When Ga2InAlAs4 in P-42m is calculated with MS2 (remark: doubtful: it includes the strain energy of another functional's geometry), the ΔE_mix vs. P-43m AlGa3As4 and P-43m AlIn3As4 is 11.76 meV per atom.

When GaIn2AlAs4 in P-42m is calculated with PBEsol+D3(BJ) (remark: doubtful: it includes the strain energy of another functional's geometry), the ΔE_mix vs. P-43m AlGa3As4 and P-43m AlIn3As4 is 10.30 meV per atom.